Calculated properties

Hg2PBr in R3m, -1.5% biaxial strain in the (0001) plane / PBE+D3(BJ) / electronic density of states near the Fermi level (within about 0.2 eV): 0.143 states/eV per atom / total energy per atom referenced to zero strain: 4.154 meV atom⁻¹ / mean in-plane normal stress in the tension-positive convention: -1.504 GPa
chalcopyrite cadmium silicon arsenide / WC / calculated minimum direct band gap: 0.551 eV [experiment: band gap = 1.55 eV (chalcopyrite, 298 K, direct)]
carbon (C), 2D form, uniaxial strain ε_yy = -0.5%, y in-plane and ⊥ shortest lattice vector / PBE (remark: doubtful: the k-mesh, or the interpolation on it, may be too coarse) / average nearest-neighbour interatomic distance: 1.415 angstrom / shortest center-to-vertex distance in the C coordination polyhedron: 1.415 angstrom / d_max from C to its first coordination shell: 1.425 angstrom / resulting in-plane strain in the transverse direction: 0.202 %
RuCu in Pm-3m / PBEsol / electronic density of states near the Fermi level (within about 0.2 eV): 1.269 states/eV per atom / mean Fermi speed: 3.747 10⁵ m/s
magnesium metasilicate (MgSiO3) in C2/m, under 6 GPa / PBE0@PBE / calculated minimum direct band gap: 7.696 eV [experiment: MgSiO3 (enstatite, Pbca) at ambient pressure: band gap = 8.8 eV (300 K, normal-incidence specular reflectance)]
ZnLi3 in Fm-3m / PBEsol / electronic density of states near the Fermi level (within about 0.2 eV): 0.454 states/eV per atom / mean Fermi speed: 7.433 10⁵ m/s
Cu2AsCl in P3m1, (0001) in-plane biaxial strain of -1% / PBEsol / volume: 16.3 A^3/atom
NbGe in Fm-3m / r2SCAN / formation energy from the elements: -0.14 eV atom⁻¹
In2AlN3 in R3 / HSE03 / calculated VBM–CBM gap: 1.39 eV
Sc3Ga2N5 in I4/mmm, +1.2% biaxial strain in the (001) plane / PBE / (001) out-of-plane strain: -0.937 %
Be3ZnS2Se2 in P3m1 / LDA / calculated VBM–CBM gap: 3.14 eV
Ni2AsP2O10 in P21/m / r2SCAN / total magnetic moment per atom: 0.00 μ_B/atom
CoIr3 in Cmmm, (001) in-plane biaxial strain of +1.5% / PBE / calculated VBM–CBM gap: 0.00 eV
rubidium hydroxide (RbOH) in P21/m / PBE+D3(BJ) / calculated VBM–CBM gap: 3.24 eV
Rb4HCl3 in P4/mmm, (100) in-plane biaxial strain of -1.5% / PET-MAD-S 1.6 (machine-learned potential) / volume: 34.1 A^3/atom
BiNbLi2O6 in R-3, (0001) in-plane biaxial strain of +0.75% / SevenNet-0 (machine-learned potential) / total energy per atom referenced to zero strain: 0.716 meV atom⁻¹ / mean in-plane normal stress in the tension-positive convention: 1.296 GPa